MoSTe (P3m1), I_S defect (site 1 of 3), 1/12 substitution by r²SCAN+D3(BJ) -> calculated gap between filled and empty levels 0.000 eV
HgCuAgSiSe4 (I-4), In_Hg defect, 1/4 substitution by vdW-DF2 -> calculated gap between filled and empty levels 0.000 eV
Sn3Si13 (Pm), Bi_Sn defect (site 2 of 3), 1/6 substitution by LDA -> calculated gap between filled and empty levels 0.000 eV
AgSbS (Pnma), N_S defect, 1/8 substitution by r²SCAN -> calculated gap between filled and empty levels 0.000 eV
vysotskite (palladium sulfide) (P42/m), Na_Pd defect (site 1 of 3), x_Na = 12.5% by SCAN0 (remark: doubtful: the moment doesn't fit the electron count, so bands are partly filled on this k-mesh) -> calculated gap between filled and empty levels 0.000 eV, net spin moment of the cell 0.740 μB, largest spin moment on one atom 0.139 μB
Cd3Zn3S4Te2 (P3m1), Hg substituting for Zn (site 3 of 3), 1 in 12 by LDA -> calculated gap between filled and empty levels 0.033 eV
Hg7Se2Te5 (Cm), Bi_Te defect (site 2 of 5), x_Bi = 10% by PBEsol -> calculated gap between filled and empty levels 0.000 eV
CrRbSe2 (R3m), V_Se[0] defect (site 2 of 2), 28-atom simulation cell by HSE06 -> calculated gap between filled and empty levels 0.000 eV, net spin moment of the cell 23 μB, largest spin moment on one atom 3.575 μB